ruthenium monoboride in P6_3/mmc, hexagonal / r²SCAN / resistivity ρ at 300 K 9.1 μΩ-cm